First-principles data

- CH3C(NH)NH2(ads) on Co(0001): rev-vdW-DF2 shortest C-Co distance (adsorbate C, surface Co) 2.01 Å, shortest N-Co distance (adsorbate N, surface Co) 1.97 Å, C–C bond distance in the adsorbate 1.51 Å, length of the longest C-N bond within the adsorbed species 1.46 Å
- CCNC on the Al/Co-terminated (110) surface of CoAl: rev-vdW-DF2 shortest C-Co distance (adsorbate C, surface Co) 1.77 Å, shortest C-Al distance (adsorbate C, surface Al) 2.24 Å, C–C bond distance in the adsorbate 1.29 Å, length of the longest C-N bond within the adsorbed species 1.34 Å
- CH2CNCH2 on Si-terminated CoSi2(111): rev-vdW-DF2 shortest C-Co distance (adsorbate C, surface Co) 2.02 Å, shortest C-Si distance (adsorbate C, surface Si) 1.92 Å, shortest N-Si distance (adsorbate N, surface Si) 1.90 Å, carbon–hydrogen bond length in the adsorbate 1.10 Å, C–C bond distance in the adsorbate 1.46 Å, length of the longest C-N bond within the adsorbed species 1.43 Å
- C2H4 adsorbed on Co/Si-terminated CoSi(100): rev-vdW-DF2 shortest C-Co distance (adsorbate C, surface Co) 2.05 Å, carbon–hydrogen bond length in the adsorbate 1.09 Å, C–C bond distance in the adsorbate 1.42 Å